[DFT-PBEsol] a-SiO2 terminated by OH at an areal density of 4.1 nm⁻², band of the bend of CH bonded to two C and Hf (the 6th highest in wavenumber of 6 such; 3 modes per cell) at the reacting site after the step O-H* + (O)2Hf(C5H5)(NMe2)* → (O)3Hf(C5H5)* + HNMe2 (earlier: HfCp(NMe2)3 binds at O-H and loses NMe2 as HNMe2, then the grafted group loses NMe2 as HNMe2 to another O-H), simulation cell of 1.5 nm² (remark: not checked against measurements; one small patch, and a learned potential made the glass; the product may have lower forms): infrared intensity (per cell, field normal to the surface) = 110 km/mol